Calculations on Ni3PtTe8 [C2/m] with r2SCAN+rVV10 yield an imaginary part of the dielectric constant due to interband transitions at 0.5 eV of 65, an imaginary part of the dielectric constant due to interband transitions at 0.75 eV of 49, an imaginary part of the dielectric constant due to interband transitions at 1 eV of 40, an imaginary part of the dielectric constant due to interband transitions at 1.25 eV of 35, an imaginary part of the dielectric constant due to interband transitions at 1.5 eV of 32 and an imaginary part of the dielectric constant due to interband transitions at 2 eV of 23. Calculations on La2Pt3SnGe4 [P-4m2] with r2SCAN yield an imaginary part of the dielectric constant due to interband transitions at 0.5 eV of 68, an imaginary part of the dielectric constant due to interband transitions at 0.75 eV of 31, an imaginary part of the dielectric constant due to interband transitions at 1 eV of 22, an imaginary part of the dielectric constant due to interband transitions at 1.25 eV of 22, an imaginary part of the dielectric constant due to interband transitions at 1.5 eV of 23 and an imaginary part of the dielectric constant due to interband transitions at 2 eV of 20.